At the DFT-HSE06 level, a complex of a hydrogen interstitial and a carbon-for-nitrogen substitution (H_i–C_N) in zinc blende boron nitride (charge -1, spin 1/2, about Cs symmetry, nucleus: H with 1 N at 1.04 Å and 1 B at 1.39 Å, part of the defect, 1.39 Å from the atom with the most spin) (remark: this charge is never the stable one) shows a ¹H principal hyperfine coupling constant (smallest in magnitude) of -20.3 MHz, a median-magnitude eigenvalue of A(¹H) of -21.9 MHz and a largest-magnitude principal value of the ¹H hyperfine tensor of 54.8 MHz.

According to DFT-HSE06, Mg on C's site next to interstitial H in C (Fd-3m) (charge +1, spin 1, about C3v symmetry, nucleus: H with 1 C at 1.01 Å and 1 Mg at 1.58 Å, part of the defect, 2.22 Å from the atom with the most spin) has a ¹H principal hyperfine coupling constant (smallest in magnitude) of 1.69 MHz, a median-magnitude eigenvalue of A(¹H) of 2.74 MHz and a largest-magnitude principal value of the ¹H hyperfine tensor of 2.74 MHz.